compound, symmetry, system, experimental value, method, remark, result
trigonal La6SbAs2Br6, #162, -, -, r²SCAN+D3(BJ), -, density of states within about 0.4 eV of the Fermi level 0.368 states/eV per atom; energy of mixing from La2SbBr2 and La2AsBr2 in the P-3m1 structure 7.269 meV/atom
trigonal InAl2PAs2, #156, -, -, LDA, -, calculated widest gap near the Fermi level 0.793 eV; calculated gap between filled and empty levels 0.793 eV
MgV2O6, C2/m, "H substituting for O (2-fold site), 1 in 36", -, HSE, doubtful: this method may have relaxed the cell to another structure than the given one, calculated widest gap near the Fermi level 2.502 eV; calculated gap between filled and empty levels 2.502 eV
monoclinic TiVN (100) surface, #14, 10.0 Å thick layer, -, GGA-PBEsol, -, work function 3.18 eV
tetragonal YTaCo4B4, #123, "neutral B vacancy (5-fold site), 40 atoms per supercell, pure elements as reference", -, OFR2, doubtful: it includes the strain energy of another functional's geometry, formation energy 3.16 eV
orthorhombic NbRu3Ni2Al4, #38, -, -, r²SCAN+rVV10, -, calculated band gap 0.00 eV
Ta4FeRh, -, "(101) film, about 8 Å thick, with Ru for the outermost Fe", -, GGA-PBEsol, -, density of states within about 0.2 eV of the Fermi level 1.141 states/eV per atom
Au5Ag2In3, C2/c, "(001) surface, 5.2 Å film", -, GGA-PBEsol, -, work function 4.42 eV
tetragonal NiAu (110) surface, #129, 8.0 Å thick layer, -, r²SCAN, doubtful, spin polarisation near the Fermi level -64.23 %
Bi2SSeI2, -, "Cl substituting for I (site 2 of 2) in a sheet, 1 in 12", -, HISS, doubtful, ionization potential 6.91 eV
tetragonal Pd2AgTe4, #141, "Cl substituting for Te, 1/16 substitution", -, HSE, -, density of states within about 0.4 eV of the Fermi level 0.404 states/eV per atom
tetragonal Sc8Ta, #139, -, -, HSE03, -, calculated band gap 0.00 eV
orthorhombic Fe4Ni5 (010) surface, #71, 13.2 Å thick layer, -, GGA-PBEsol, doubtful: a label or description may not fit the structure that was computed, magnetic moment 1.58 μB/atom
monoclinic NbW3S3Se5, #8, "neutral W vacancy (site 1 of 3), 24-atom simulation cell", -, vdW-DF-cx, "doubtful: the cell, or its vacuum, may be too small for this result", density of states within about 0.4 eV of the Fermi level 0.431 states/eV per atom
TiCoGe, Pnma, "(100) surface, 9.2 Å film", -, GGA-PBEsol, -, density of states within about 0.2 eV of the Fermi level 0.647 states/eV per atom
Pd7Ag2, P-31m, "(10-11) surface, 10.6 Å film", -, EV93, -, density of states within about 0.2 eV of the Fermi level 1.472 states/eV per atom
monoclinic Rb2KTlBr4, #10, -, -, HSE, -, calculated widest gap near the Fermi level 4.662 eV; calculated gap between filled and empty levels 4.662 eV
tetragonal Mg2Y (001) surface, #141, 20.6 Å thick layer, -, r²SCAN+D3(BJ)-ATM+SOC, doubtful: it includes the strain energy of another functional's geometry, surface energy 1.00 J/m2
Cu2ZrTe3, C2/m, "P substituting for Te (next to 2 Cu and 2 Zr), 1 in 12", -, GGA-PBEsol, doubtful: it relaxed to a cell whose proportions differ from the given one's by over 8%, density of states within about 0.4 eV of the Fermi level 0.257 states/eV per atom
cubic platinum(IV) sulfide (001) surface, #227, 10.0 Å thick layer, -, r²SCAN, -, mean distance to the nearest neighbour 2.342 Å; distance between the film's outermost nuclei 7.299 Å; shortest distance between two atoms 2.280 Å
triclinic Ag3AuSn2S4Te2, #1, -, -, PET-OMAD-S+D3(BJ) (machine-learned potential), -, volume 24.5 Å³/atom
tetragonal AIS, -, -, "band gap = 1.87 eV (chalcopyrite, 300 K)", HSE, -, calculated widest gap near the Fermi level 1.516 eV; calculated gap between filled and empty levels 1.516 eV
MgMnBi2S4Cl2, C2/m, "(010) surface, 3.8 Å film", -, HSE, not the ground state, ionization potential 6.52 eV
Sc3BiTe2, Immm, -, -, HSE, -, calculated band gap 0.00 eV
Hf3TiS3Se5, -, "N substituting for Se (site 1 of 5) in a sheet, 1 in 15", -, HSE, -, calculated widest gap near the Fermi level 1.162 eV; calculated gap between filled and empty levels 0.000 eV
wurtzite lithium bromide (10-10) surface, #186, 3.6 Å thick layer, -, r²SCAN+rVV10, doubtful: it includes the strain energy of another functional's geometry, surface energy 0.22 J/m2
PbBiO2F, P21/m, "(100) surface, 12.3 Å film", -, GGA-PBEsol, -, ionization potential 5.40 eV
tetragonal La2HfRh4Ge3, #115, "neutral Rh vacancy (site 2 of 3), 30-atom simulation cell", -, r²SCAN, -, mean outward shift of the defect site's first shell of neighbours -0.089 Å; largest shift of a host atom 0.109 Å
tetragonal zirconium fluoride, #141, "Ta substituting for Zr, 1/8 substitution", -, r²SCAN, -, net spin moment of the cell 1 μB; largest spin moment on one atom 0.564 μB
Mg2YGa4, C2/c, "(001) surface, 14.4 Å film", -, BEEF-vdW, -, work function 4.02 eV
monoclinic Ca2SnSiO6, #12, -, -, HSE, doubtful: the cell and its end members may not have kept one structure, energy of mixing from CaSnO3 and CaSiO3 in the Cmcm structure 48.10 meV/atom
monoclinic In3Ga3N2As4, #8, "C substituting for N, 1/6 substitution", -, LDA, doubtful: it includes the strain energy of another functional's geometry, substitution energy 2.57 eV